Calculated properties

In experiments on unstrained BaTiO3 (P4mm), the electron mass is 6.5 m_e.
Q: What does LAK give for tetragonal BaTiO3 (P4mm) (-1.5% biaxial strain in the (100) plane)?
A: The m_e* is 0.71 mₑ.

Task: estimate the PBEsol result for Ba2ScNbO6 (P4/mmm) (remark: doubtful).
Answer: m_e* 0.43 mₑ

Q: What does r2SCAN give for InGa2P3 (Cm) (+0.75% uniaxial strain along [100])?
A: The m_e* is 0.29 mₑ.

Measurements on unstrained SiC (α, P63mc) find an electron mass of 0.6 m_e (averaged effective mass).
Task: estimate the optB88-vdW result for 8H-silicon carbide (under uniaxial strain of -1.5% in the [11-20] direction).
Answer: m_e* 0.39 mₑ

Q: What does PBE give for Mg3Zn2S5 (I4/mmm) (20 GPa)?
A: The m_e* is 0.33 mₑ.

Q: What does r2SCAN give for beta-TaNO (P2_1/c) (-3.6% uniaxial deformation along [001], cell otherwise fixed)?
A: The m_e* is 0.89 mₑ.

Task: estimate the LDA result for Bi3As5O12 (P1).
Answer: m_e* 1.04 mₑ

Task: estimate the PBE result for HZO (Pc) ((001) in-plane biaxial strain of +3%) (remark: doubtful).
Answer: m_e* 1.78 mₑ

Task: estimate the PBE result for KO4Br (I41/a).
Answer: m_e* 0.86 mₑ

Task: estimate the r2SCAN result for Y6TaNbO14 (C2/m) (+0.75% biaxial strain in the (010) plane) (remark: doubtful).
Answer: m_e* 2.62 mₑ

Task: estimate the PBEsol result for BaSrZrTiO6 (Pmm2) (-2.4% uniaxial deformation along [001], cell otherwise fixed).
Answer: m_e* 0.58 mₑ

Task: estimate the r²SCAN+rVV10 result for ScHO2 (Cmc2_1) (2 GPa).
Answer: m_e* 1.65 mₑ

Q: What does LDA give for Li8GeO6 (P6_3cm) (under uniaxial strain of +4.5% in the [1-100] direction)?
A: The m_e* is 0.63 mₑ.

Q: What does r2SCAN give for Hf2ZrTiO8 (C222) (+1.5% biaxial strain in the (001) plane, other dimensions held)?
A: The m_e* is 1.04 mₑ.

Task: estimate the rev-vdW-DF2 result for GeBi2Te4 (R-3m) (4.5 GPa) (remark: doubtful).
Answer: m_e* 0.05 mₑ

Q: What does PBEsol give for ZrGe3O8 (C222) ((100) in-plane biaxial strain of -2%)?
A: The m_e* is 0.40 mₑ.

Task: estimate the PBE+D3 result for Li8SiGeO8 (Amm2) (under uniaxial strain of +0.5% in the [010] direction).
Answer: m_e* 0.64 mₑ

Q: What does rev-vdW-DF2 give for CO2 (P6222)?
A: The m_e* is 1.21 mₑ.

Q: What does LAK give for Cs2SnPbCl3Br3 (Pm) (3 GPa)?
A: The m_e* is 0.22 mₑ.

Measurements on InSe (phase not stated) find an electron mass of 0.143 m_e.
Task: estimate the LDA result for monoclinic indium monoselenide.
Answer: m_e* 0.19 mₑ

Q: What does r2SCAN give for SnSi2Ge3 (I-4m2) (remark: doubtful)?
A: The m_e* is 0.22 mₑ.

Task: estimate the GLLB-SC result for ScBN2 (Pna2_1).
Answer: m_e* 1.07 mₑ

Q: What does PBEsol give for Cs2Pt3S2Se2 (Fmm2) ((001) in-plane biaxial strain of -2%) (remark: doubtful)?
A: The m_e* is 0.95 mₑ.

Q: What does r2SCAN give for tantala (Cm) ([100]–[010] shear strain: +1.5%)?
A: The m_e* is 2.31 mₑ.